Crystal & Space group & Method & E$_f$ [eV/atom] \\
\hline
Na$_2$HoSbS$_4$ & #10 & r2SCAN & -1.5 \\
Ba$_2$LaPt & #38 & r2SCAN+rVV10 & -0.5 \\
BaFeCr$_2$O$_8$ & #2 & r2SCAN+U & -2.1 \\
BaAg$_8$As$_4$ & #87 & r2SCAN & -0.2 \\